{"formula": "W(110) (clean surface)", "case": "W atom (in ClOW; bonded to O and Cl, and to 3 W of the surface) of reacted WOCl4 (split into ClOW (on W) and 3 × Cl (on W)), areal coverage of 0.88 per square nanometer", "xc": "r2SCAN ΔSCF on r2SCAN+rVV10 geometries", "remark": "not checked against measurements; other products may be lower; less sure for a transition metal in a compound", "work-function-corrected W 4f7/2 binding-energy shift (φ of the adsorbate-free surface added) relative to W coordinated by O and 4 Cl in the free WOCl₄ molecule [eV]": -6.43, "initial-state part of the W 4f7/2 shift (relative to W bonded to O and 4 Cl in gaseous WOCl4, after adding the adsorbate-free surface's work function) [eV]": -3.20, "final-state (screening) part of the W 4f7/2 shift (relative to W bonded to O and 4 Cl in gaseous WOCl4, after adding the adsorbate-free surface's work function) [eV]": -3.23}
{"formula": "pristine (001) facet of C54-type TiSi₂", "case": "W atom (in Cl3W; bonded to 3 Cl, and to 2 Si and 2 Ti of the surface) of reacted WCl6 (split into Cl3W (on Si and Ti) and 3 × Cl (on Ti)), areal coverage of 0.64 per square nanometer", "xc": "r2SCAN ΔSCF on r2SCAN+rVV10 geometries", "remark": "not checked against measurements; the thin slab distorts; the surface is metastable, as it has a lower form; other products may be lower; less sure for a transition metal in a compound", "work-function-corrected W 4f7/2 binding energy shift vs. W with 6 bonded Cl neighbours in WCl₆ vapour (Φ of the adsorbate-free surface added) [eV]": -7.96, "W 4f7/2 binding-energy shift excluding final-state relaxation, with the pre-adsorption surface work function added (reference: W bonded to 6 Cl in gas-phase WCl₆) [eV]": -4.99, "final-state (FS) term of the W 4f7/2 CLS (ref. W bound to 6 Cl in WCl₆ gas, adsorbate-free surface WF added) [eV]": -2.97}
{"formula": "bare monoclinic HfO2(-111)", "case": "W atom (in F4W; bonded to 4 F, and to 2 O of the surface) of the adsorbed product of the step WF5* → WF4* + F* (earlier: WF6 dissociates at its bond to F), coverage 0.76 per nm²", "xc": "r2SCAN ΔSCF on r2SCAN+rVV10 geometries", "remark": "not checked against measurements; the product may have lower forms; less sure, as electrons probably drifted into a level that the hole pulls down; less sure for a transition metal in a compound", "W 4f7/2 core-level shift with respect to W bound to 6 F atoms in gaseous WF₆ [eV]": -4.19, "screening contribution to the W 4f7/2 binding energy shift with respect to W bound to 6 F atoms in gaseous WF₆ [eV]": -1.69}
{"formula": "clean m-ZrO₂(-111)", "case": "W atom (in Cl5W; bonded to 5 Cl, and to O of the surface) of reacted WCl6 (split into Cl5W (on O and Zr) and Cl (on Zr)), areal coverage of 0.75 per square nanometer", "xc": "r2SCAN ΔSCF on r2SCAN+rVV10 geometries", "remark": "not checked against measurements; other products may be lower; less sure, as electrons probably drifted into a level that the hole pulls down; less sure for a transition metal in a compound", "W 4f7/2 core-level shift with respect to W bound to 6 Cl atoms in gaseous WCl₆ [eV]": -1.94, "screening contribution to the W 4f7/2 binding energy shift with respect to W bound to 6 Cl atoms in gaseous WCl₆ [eV]": -1.58}